Relaxed structures from a DFT study of the etch step H(g) → H (on the site's own Si), with the surface's N-Si parted (the first reaction of H• near the Si-N back bond (to *NH) of (*N)2(*NH)SiF) on β-Si3N4(0001) with 6.0 F and 6.0 NH per nm²

They can include metastable forms, forms that only their symmetry keeps from distorting, and reference structures, such as a clean host or a free molecule. Many lattices were held, and may come from another functional. Learned potentials proposed many of the starting structures, and made any amorphous part.

A slab (9 F, 28 H, 60 N and 45 Si atoms, net moment 1 μB), relaxed in r2SCAN+rVV10 with the first 60 atoms held:
142
Lattice="13.1581 0 0 -6.5791 11.3953 0 0 0 22.5" pbc="T T F"
H 10.907 0.976 6
H 6.859 1.361 6
H 1.971 1.461 6
H 4.328 4.775 6
H 0.28 5.159 6
H 8.55 5.26 6
H -2.251 8.573 6
H 6.859 8.958 6
H 1.971 9.058 6
H 4.546 1.866 6.36
H -0.657 2.727 6.36
H 9.269 3.005 6.359
H -2.033 5.664 6.36
H 5.922 6.525 6.36
H 2.689 6.803 6.359
H 4.546 9.463 6.36
H -0.657 10.323 6.36
H -3.89 10.602 6.359
N 8.772 0 7.197
Si 10.487 0.212 7.197
Si 7.731 1.379 7.197
Si 1.52 2.207 7.197
N -0.203 2.392 7.197
N 4.609 2.426 7.197
N 8.752 2.779 7.197
N 2.193 3.798 7.197
Si 3.908 4.011 7.197
Si 1.152 5.177 7.197
Si 8.099 6.006 7.197
N -1.97 6.225 7.197
N 6.376 6.191 7.197
N 2.173 6.577 7.197
N -4.386 7.597 7.197
Si -2.672 7.809 7.197
Si 7.731 8.975 7.197
Si 1.52 9.804 7.197
N -0.203 9.989 7.197
N 4.609 10.023 7.197
N -4.406 10.375 7.197
N 4.386 0 8.649
N 10.985 1.02 8.649
N 1.97 1.372 8.649
N 6.783 1.406 8.649
Si 5.059 1.591 8.649
Si -1.152 2.42 8.649
Si 9.251 3.586 8.649
N -2.193 3.799 8.649
N 4.406 4.818 8.649
N 0.203 5.205 8.649
N 8.549 5.171 8.649
Si -1.52 5.389 8.649
Si 5.427 6.218 8.649
Si 2.672 7.384 8.649
N 4.386 7.597 8.649
N -2.173 8.617 8.649
N 1.97 8.969 8.649
N 6.782 9.003 8.649
Si 5.059 9.188 8.649
Si -1.152 10.017 8.649
Si -3.908 11.183 8.649
N 8.768 0.001 10.103
Si 10.483 0.204 10.092
Si 7.736 1.387 10.093
Si 1.512 2.216 10.09
N -0.218 2.399 10.103
N 4.622 2.418 10.103
N 8.753 2.796 10.105
N 2.194 3.802 10.1
Si 3.91 4.002 10.091
Si 1.159 5.186 10.092
Si 8.09 6.008 10.092
N -1.957 6.215 10.104
N 6.361 6.184 10.104
N 2.175 6.594 10.105
N -4.384 7.595 10.102
Si -2.669 7.799 10.091
Si 7.74 8.978 10.091
Si 1.508 9.808 10.091
N -0.22 9.985 10.105
N 4.61 10.009 10.102
N -4.395 10.385 10.103
H -0.001 0.005 11.192
N 10.925 1.044 11.535
N 2.019 1.414 11.533
N 6.791 1.374 11.538
N 4.369 4.83 11.534
N 0.213 5.17 11.535
N 8.576 5.198 11.537
N -2.211 8.627 11.536
N 6.79 8.94 11.534
N 1.993 8.997 11.537
Si 5.075 1.592 11.571
Si -1.163 2.409 11.57
Si 9.243 3.602 11.572
Si -1.503 5.389 11.571
Si 5.417 6.207 11.57
Si 2.663 7.402 11.571
Si 5.074 9.186 11.568
Si -1.165 10.005 11.57
Si -3.915 11.201 11.569
N 4.385 0.002 11.672
N -2.193 3.801 11.675
N 4.384 7.598 11.675
N -0.137 2.349 12.94
N 4.611 2.505 12.944
N 8.684 2.748 12.947
N 6.436 6.147 12.946
N -1.963 6.302 12.946
N 2.103 6.548 12.947
N -0.146 9.951 12.945
N 4.61 10.102 12.939
N -4.482 10.344 12.939
Si 10.457 0.233 12.979
Si 7.724 1.354 12.983
Si 1.552 2.225 12.976
Si 3.885 4.033 12.979
Si 1.146 5.153 12.98
Si 8.123 6.016 12.981
Si -2.694 7.828 12.98
Si 7.725 8.944 12.978
Si 1.541 9.816 12.981
N 8.766 0.002 13.139
N 2.193 3.805 13.133
N -4.386 7.597 13.136
H 4.648 1.987 13.814
H -0.605 2.563 13.814
H 9.112 3.043 13.818
H -1.934 5.781 13.815
H 5.968 6.382 13.814
H 2.54 6.836 13.815
H 4.633 9.577 13.806
H -0.614 10.177 13.815
H -4.062 10.642 13.813
F 10.925 1.075 14.253
F 6.761 1.336 14.257
F 2.051 1.403 14.25
F 4.344 4.871 14.257
F 0.185 5.124 14.254
F 8.624 5.198 14.258
F -2.236 8.676 14.254
F 6.765 8.931 14.254
F 2.041 8.996 14.256

A slab (9 F, 28 H, 60 N and 45 Si atoms, net moment 1 μB), relaxed in r2SCAN+rVV10 with the first 60 atoms held:
142
Lattice="13.1581 0 0 -6.5791 11.3953 0 0 0 22.5" pbc="T T F"
H 10.907 0.976 6
H 6.859 1.361 6
H 1.971 1.461 6
H 4.328 4.775 6
H 0.28 5.159 6
H 8.55 5.26 6
H -2.251 8.573 6
H 6.859 8.958 6
H 1.971 9.058 6
H 4.546 1.866 6.36
H -0.657 2.727 6.36
H 9.269 3.005 6.359
H -2.033 5.664 6.36
H 5.922 6.525 6.36
H 2.689 6.803 6.359
H 4.546 9.463 6.36
H -0.657 10.323 6.36
H -3.89 10.602 6.359
N 8.772 0 7.197
Si 10.487 0.212 7.197
Si 7.731 1.379 7.197
Si 1.52 2.207 7.197
N -0.203 2.392 7.197
N 4.609 2.426 7.197
N 8.752 2.779 7.197
N 2.193 3.798 7.197
Si 3.908 4.011 7.197
Si 1.152 5.177 7.197
Si 8.099 6.006 7.197
N -1.97 6.225 7.197
N 6.376 6.191 7.197
N 2.173 6.577 7.197
N -4.386 7.597 7.197
Si -2.672 7.809 7.197
Si 7.731 8.975 7.197
Si 1.52 9.804 7.197
N -0.203 9.989 7.197
N 4.609 10.023 7.197
N -4.406 10.375 7.197
N 4.386 0 8.649
N 10.985 1.02 8.649
N 1.97 1.372 8.649
N 6.783 1.406 8.649
Si 5.059 1.591 8.649
Si -1.152 2.42 8.649
Si 9.251 3.586 8.649
N -2.193 3.799 8.649
N 4.406 4.818 8.649
N 0.203 5.205 8.649
N 8.549 5.171 8.649
Si -1.52 5.389 8.649
Si 5.427 6.218 8.649
Si 2.672 7.384 8.649
N 4.386 7.597 8.649
N -2.173 8.617 8.649
N 1.97 8.969 8.649
N 6.782 9.003 8.649
Si 5.059 9.188 8.649
Si -1.152 10.017 8.649
Si -3.908 11.183 8.649
N 8.772 0 10.102
Si 10.488 0.203 10.091
Si 7.738 1.385 10.091
Si 1.51 2.211 10.091
N -0.219 2.385 10.105
N 4.619 2.417 10.101
N 8.756 2.792 10.102
N 2.193 3.799 10.101
Si 3.908 4.001 10.091
Si 1.16 5.184 10.091
Si 8.09 6.009 10.091
N -1.958 6.214 10.103
N 6.362 6.185 10.102
N 2.176 6.593 10.103
N -4.386 7.597 10.1
Si -2.67 7.799 10.091
Si 7.738 8.981 10.091
Si 1.509 9.808 10.091
N -0.219 9.984 10.103
N 4.622 10.014 10.104
N -4.405 10.391 10.104
N 10.946 1.03 11.535
N 1.996 1.4 11.534
N 6.79 1.371 11.531
N 4.37 4.83 11.532
N 0.213 5.168 11.534
N 8.576 5.196 11.532
N -2.211 8.627 11.533
N 1.996 8.997 11.534
N 6.792 8.963 11.534
Si 5.074 1.589 11.567
Si -1.161 2.404 11.572
Si 9.245 3.6 11.567
Si -1.503 5.385 11.569
Si 5.418 6.206 11.568
Si 2.667 7.402 11.568
Si 5.077 9.189 11.572
Si -1.165 10.004 11.568
Si -3.918 11.198 11.571
N 4.382 0 11.669
N -2.192 3.796 11.67
N 4.387 7.599 11.67
N -0.138 2.346 12.948
N 4.61 2.503 12.939
N 8.683 2.744 12.94
N 6.439 6.147 12.94
N -1.965 6.298 12.941
N 2.109 6.546 12.941
N -0.144 9.949 12.941
N 4.616 10.105 12.947
N -4.482 10.341 12.946
Si 10.457 0.234 12.978
Si 7.723 1.351 12.976
Si 1.55 2.221 12.977
Si 3.886 4.031 12.976
Si 1.149 5.153 12.977
Si 8.126 6.013 12.976
Si -2.693 7.825 12.977
Si 7.725 8.94 12.978
Si 1.542 9.815 12.977
N 8.767 0 13.127
N 2.194 3.802 13.128
N -4.384 7.593 13.127
H 4.631 1.978 13.806
H -0.606 2.566 13.821
H 9.122 3.028 13.808
H -1.928 5.78 13.811
H 5.974 6.386 13.809
H 2.54 6.838 13.81
H 4.67 9.594 13.821
H -0.613 10.175 13.811
H -4.073 10.647 13.821
F 10.9 1.094 14.249
F 6.762 1.331 14.249
F 2.071 1.406 14.248
F 6.76 8.894 14.249
F 4.348 4.872 14.25
F 0.192 5.135 14.254
F 8.624 5.193 14.25
F -2.231 8.664 14.253
F 2.037 8.995 14.253
H 6.532 11.372 15.157

A slab (9 F, 28 H, 60 N and 45 Si atoms, net moment 1 μB), relaxed in r2SCAN+rVV10 with the first 60 atoms held:
142
Lattice="13.1581 0 0 -6.5791 11.3953 0 0 0 22.5" pbc="T T F"
H 10.907 0.976 6
H 6.859 1.361 6
H 1.971 1.461 6
H 4.328 4.775 6
H 0.28 5.159 6
H 8.55 5.26 6
H -2.251 8.573 6
H 6.859 8.958 6
H 1.971 9.058 6
H 4.546 1.866 6.36
H -0.657 2.727 6.36
H 9.269 3.005 6.359
H -2.033 5.664 6.36
H 5.922 6.525 6.36
H 2.689 6.803 6.359
H 4.546 9.463 6.36
H -0.657 10.323 6.36
H -3.89 10.602 6.359
N 8.772 0 7.197
Si 10.487 0.212 7.197
Si 7.731 1.379 7.197
Si 1.52 2.207 7.197
N -0.203 2.392 7.197
N 4.609 2.426 7.197
N 8.752 2.779 7.197
N 2.193 3.798 7.197
Si 3.908 4.011 7.197
Si 1.152 5.177 7.197
Si 8.099 6.006 7.197
N -1.97 6.225 7.197
N 6.376 6.191 7.197
N 2.173 6.577 7.197
N -4.386 7.597 7.197
Si -2.672 7.809 7.197
Si 7.731 8.975 7.197
Si 1.52 9.804 7.197
N -0.203 9.989 7.197
N 4.609 10.023 7.197
N -4.406 10.375 7.197
N 4.386 0 8.649
N 10.985 1.02 8.649
N 1.97 1.372 8.649
N 6.783 1.406 8.649
Si 5.059 1.591 8.649
Si -1.152 2.42 8.649
Si 9.251 3.586 8.649
N -2.193 3.799 8.649
N 4.406 4.818 8.649
N 0.203 5.205 8.649
N 8.549 5.171 8.649
Si -1.52 5.389 8.649
Si 5.427 6.218 8.649
Si 2.672 7.384 8.649
N 4.386 7.597 8.649
N -2.173 8.617 8.649
N 1.97 8.969 8.649
N 6.782 9.003 8.649
Si 5.059 9.188 8.649
Si -1.152 10.017 8.649
Si -3.908 11.183 8.649
N 8.776 0.01 10.105
Si 10.495 0.21 10.1
Si 7.738 1.392 10.093
Si 1.519 2.215 10.095
N -0.208 2.382 10.117
N 4.611 2.413 10.101
N 8.762 2.794 10.105
N 2.195 3.801 10.113
Si 3.907 4.002 10.096
Si 1.158 5.187 10.099
Si 8.085 5.998 10.095
N -1.957 6.214 10.102
N 6.354 6.164 10.11
N 2.173 6.596 10.102
N 8.769 7.583 10.101
Si -2.675 7.796 10.089
Si 7.74 8.969 10.088
Si 1.513 9.818 10.087
N -0.216 9.985 10.103
N 4.623 10.017 10.103
N -4.393 10.366 10.099
N 2.019 1.379 11.497
N 6.787 1.391 11.535
N 0.215 5.184 11.546
N 8.584 5.189 11.536
N -2.221 8.629 11.532
N 6.789 8.95 11.527
N 2.001 9.01 11.527
N 10.965 1.029 11.554
Si 5.068 1.592 11.572
Si -1.123 2.401 11.6
Si 9.262 3.596 11.572
N 4.337 4.82 11.554
Si -1.507 5.386 11.57
Si 5.406 6.19 11.578
Si 2.672 7.42 11.554
Si 5.079 9.181 11.563
Si -1.162 9.998 11.568
Si -3.897 11.187 11.565
N -2.175 3.791 11.665
N 4.389 7.594 11.659
N -2.182 11.394 11.673
N 4.547 2.484 12.931
N 8.703 2.74 12.946
N 6.437 6.136 12.942
N -1.99 6.295 12.934
N 2.115 6.598 12.937
N -0.148 9.932 12.943
N 4.605 10.084 12.94
N -4.495 10.346 12.929
Si 10.447 0.21 12.979
Si 7.721 1.361 12.981
Si 3.827 4.014 12.997
Si 1.133 5.235 13.001
Si 8.124 6.012 12.977
Si -2.704 7.828 12.977
Si 7.718 8.944 12.975
Si 1.538 9.814 12.976
N 8.756 0 13.119
N -0.203 2.307 13.053
N 8.763 7.596 13.127
N 2.137 3.873 13.272
H 4.389 1.89 13.739
H -0.902 2.198 13.789
H 9.097 3.057 13.824
H -1.944 5.782 13.807
H 5.964 6.3 13.823
H 2.578 6.867 13.797
H 4.632 9.556 13.805
H -0.62 10.15 13.813
H -4.212 10.764 13.808
Si 1.252 2.549 13.914
F 2.271 1.346 14.248
F 4.37 4.856 14.248
F 10.882 1.009 14.298
F 6.762 1.347 14.252
F 8.619 5.195 14.256
F 0.149 5.282 14.256
F -2.234 8.658 14.255
F 6.762 8.934 14.252
F 2.046 9.01 14.257
H 0.774 2.836 15.28

A slab (9 F, 28 H, 60 N and 45 Si atoms, net moment 1 μB), relaxed in r2SCAN+rVV10 with the first 60 atoms held:
142
Lattice="13.1581 0 0 -6.5791 11.3953 0 0 0 22.5" pbc="T T F"
H 10.907 0.976 6
H 6.859 1.361 6
H 1.971 1.461 6
H 4.328 4.775 6
H 0.28 5.159 6
H 8.55 5.26 6
H -2.251 8.573 6
H 6.859 8.958 6
H 1.971 9.058 6
H 4.546 1.866 6.36
H -0.657 2.727 6.36
H 9.269 3.005 6.359
H -2.033 5.664 6.36
H 5.922 6.525 6.36
H 2.689 6.803 6.359
H 4.546 9.463 6.36
H -0.657 10.323 6.36
H -3.89 10.602 6.359
N 8.772 0 7.197
Si 10.487 0.212 7.197
Si 7.731 1.379 7.197
Si 1.52 2.207 7.197
N -0.203 2.392 7.197
N 4.609 2.426 7.197
N 8.752 2.779 7.197
N 2.193 3.798 7.197
Si 3.908 4.011 7.197
Si 1.152 5.177 7.197
Si 8.099 6.006 7.197
N -1.97 6.225 7.197
N 6.376 6.191 7.197
N 2.173 6.577 7.197
N -4.386 7.597 7.197
Si -2.672 7.809 7.197
Si 7.731 8.975 7.197
Si 1.52 9.804 7.197
N -0.203 9.989 7.197
N 4.609 10.023 7.197
N -4.406 10.375 7.197
N 4.386 0 8.649
N 10.985 1.02 8.649
N 1.97 1.372 8.649
N 6.783 1.406 8.649
Si 5.059 1.591 8.649
Si -1.152 2.42 8.649
Si 9.251 3.586 8.649
N -2.193 3.799 8.649
N 4.406 4.818 8.649
N 0.203 5.205 8.649
N 8.549 5.171 8.649
Si -1.52 5.389 8.649
Si 5.427 6.218 8.649
Si 2.672 7.384 8.649
N 4.386 7.597 8.649
N -2.173 8.617 8.649
N 1.97 8.969 8.649
N 6.782 9.003 8.649
Si 5.059 9.188 8.649
Si -1.152 10.017 8.649
Si -3.908 11.183 8.649
N 8.772 0 10.103
Si 10.489 0.202 10.092
Si 7.739 1.385 10.092
Si 1.51 2.211 10.092
N -0.219 2.386 10.103
N 4.621 2.416 10.103
N 8.755 2.794 10.103
N 2.193 3.798 10.103
Si 3.909 4 10.091
Si 1.16 5.184 10.091
Si 8.089 6.009 10.091
N -1.958 6.214 10.103
N 6.361 6.184 10.103
N 2.176 6.593 10.103
N -4.386 7.597 10.103
Si -2.669 7.798 10.092
Si 7.739 8.982 10.091
Si 1.51 9.808 10.091
N -0.218 9.984 10.103
N 4.623 10.014 10.103
N -4.404 10.391 10.103
N 10.949 1.028 11.535
N 1.994 1.398 11.536
N 6.793 1.373 11.535
N 4.37 4.826 11.535
N 0.214 5.171 11.535
N 8.573 5.197 11.535
N -2.208 8.624 11.535
N 1.996 8.996 11.534
N 6.793 8.967 11.535
Si 5.076 1.589 11.569
Si -1.162 2.405 11.57
Si 9.243 3.602 11.57
Si -1.502 5.387 11.569
Si 5.416 6.204 11.568
Si 2.666 7.402 11.568
Si 5.077 9.185 11.568
Si -1.163 10.003 11.569
Si -3.915 11.199 11.57
N 4.386 0 11.67
N -2.193 3.798 11.672
N 4.386 7.597 11.667
N -0.141 2.355 12.943
N 4.611 2.499 12.943
N 8.688 2.744 12.944
N 6.436 6.153 12.942
N -1.967 6.297 12.943
N 2.111 6.545 12.942
N -0.141 9.95 12.943
N 4.612 10.094 12.942
N -4.47 10.34 12.944
Si 10.465 0.227 12.979
Si 7.728 1.351 12.98
Si 1.545 2.22 12.98
Si 3.885 4.027 12.979
Si 1.151 5.152 12.979
Si 8.122 6.017 12.979
Si -2.694 7.825 12.979
Si 7.728 8.947 12.979
Si 1.545 9.816 12.978
N 8.773 0 13.132
N 2.193 3.8 13.132
N -4.386 7.596 13.132
H 4.643 1.977 13.812
H -0.605 2.619 13.807
H 9.145 3.016 13.808
H -1.96 5.766 13.808
H 5.967 6.382 13.811
H 2.544 6.836 13.812
H 4.648 9.574 13.812
H -0.608 10.182 13.812
H -4.035 10.63 13.812
F 10.929 1.064 14.256
F 6.768 1.328 14.254
F 2.044 1.4 14.255
F 4.348 4.868 14.254
F 0.194 5.135 14.256
F 8.616 5.197 14.256
F -2.232 8.666 14.254
F 6.768 8.926 14.254
F 2.043 8.996 14.254
H -2.186 3.811 14.747

A slab (9 F, 28 H, 60 N and 45 Si atoms, net moment 1 μB), relaxed in r2SCAN+rVV10 with the first 60 atoms held:
142
Lattice="13.1581 0 0 -6.5791 11.3953 0 0 0 22.5" pbc="T T F"
H 10.907 0.976 6
H 6.859 1.361 6
H 1.971 1.461 6
H 4.328 4.775 6
H 0.28 5.159 6
H 8.55 5.26 6
H -2.251 8.573 6
H 6.859 8.958 6
H 1.971 9.058 6
H 4.546 1.866 6.36
H -0.657 2.727 6.36
H 9.269 3.005 6.359
H -2.033 5.664 6.36
H 5.922 6.525 6.36
H 2.689 6.803 6.359
H 4.546 9.463 6.36
H -0.657 10.323 6.36
H -3.89 10.602 6.359
N 8.772 0 7.197
Si 10.487 0.212 7.197
Si 7.731 1.379 7.197
Si 1.52 2.207 7.197
N -0.203 2.392 7.197
N 4.609 2.426 7.197
N 8.752 2.779 7.197
N 2.193 3.798 7.197
Si 3.908 4.011 7.197
Si 1.152 5.177 7.197
Si 8.099 6.006 7.197
N -1.97 6.225 7.197
N 6.376 6.191 7.197
N 2.173 6.577 7.197
N -4.386 7.597 7.197
Si -2.672 7.809 7.197
Si 7.731 8.975 7.197
Si 1.52 9.804 7.197
N -0.203 9.989 7.197
N 4.609 10.023 7.197
N -4.406 10.375 7.197
N 4.386 0 8.649
N 10.985 1.02 8.649
N 1.97 1.372 8.649
N 6.783 1.406 8.649
Si 5.059 1.591 8.649
Si -1.152 2.42 8.649
Si 9.251 3.586 8.649
N -2.193 3.799 8.649
N 4.406 4.818 8.649
N 0.203 5.205 8.649
N 8.549 5.171 8.649
Si -1.52 5.389 8.649
Si 5.427 6.218 8.649
Si 2.672 7.384 8.649
N 4.386 7.597 8.649
N -2.173 8.617 8.649
N 1.97 8.969 8.649
N 6.782 9.003 8.649
Si 5.059 9.188 8.649
Si -1.152 10.017 8.649
Si -3.908 11.183 8.649
N 8.772 0 10.102
Si 10.489 0.202 10.092
Si 7.739 1.386 10.092
Si 1.51 2.211 10.092
N -0.218 2.385 10.103
N 4.621 2.416 10.103
N 8.755 2.794 10.103
N 2.193 3.798 10.102
Si 3.909 4 10.091
Si 1.16 5.184 10.091
Si 8.089 6.009 10.092
N -1.958 6.214 10.103
N 6.361 6.185 10.103
N 2.176 6.592 10.103
N -4.386 7.596 10.102
Si -2.67 7.799 10.091
Si 7.739 8.982 10.091
Si 1.51 9.808 10.091
N -0.218 9.984 10.103
N 4.622 10.013 10.103
N -4.404 10.391 10.103
N 10.95 1.028 11.536
N 1.995 1.398 11.535
N 6.794 1.373 11.536
N 4.37 4.827 11.535
N 0.214 5.171 11.535
N 8.573 5.196 11.536
N -2.208 8.625 11.535
N 1.995 8.996 11.534
N 6.793 8.967 11.535
Si 5.077 1.589 11.57
Si -1.162 2.406 11.569
Si 9.244 3.602 11.57
Si -1.503 5.387 11.569
Si 5.416 6.204 11.568
Si 2.665 7.401 11.569
Si 5.077 9.185 11.568
Si -1.162 10.003 11.569
Si -3.914 11.199 11.57
N 4.386 0 11.67
N -2.193 3.798 11.67
N 4.386 7.597 11.668
N -0.141 2.355 12.943
N 4.611 2.499 12.943
N 8.69 2.744 12.944
N 6.436 6.153 12.942
N -1.968 6.297 12.942
N 2.109 6.544 12.943
N -0.141 9.95 12.943
N 4.611 10.094 12.942
N -4.471 10.341 12.943
Si 10.466 0.227 12.979
Si 7.729 1.352 12.98
Si 1.546 2.219 12.979
Si 3.885 4.027 12.979
Si 1.149 5.151 12.979
Si 8.122 6.017 12.979
Si -2.694 7.825 12.978
Si 7.727 8.947 12.979
Si 1.546 9.816 12.978
N 8.773 0 13.133
N 2.193 3.8 13.133
N -4.386 7.596 13.132
H 4.643 1.977 13.812
H -0.606 2.62 13.804
H 9.157 3.013 13.804
H -1.959 5.764 13.805
H 5.967 6.382 13.811
H 2.544 6.833 13.811
H 4.647 9.573 13.811
H -0.608 10.185 13.812
H -4.036 10.629 13.812
F 10.93 1.062 14.257
F 6.768 1.328 14.254
F 2.046 1.4 14.254
F 4.348 4.868 14.254
F 0.192 5.131 14.255
F 8.615 5.199 14.258
F -2.234 8.667 14.254
F 6.767 8.926 14.254
F 2.044 8.996 14.254
H 10.897 3.773 15.172
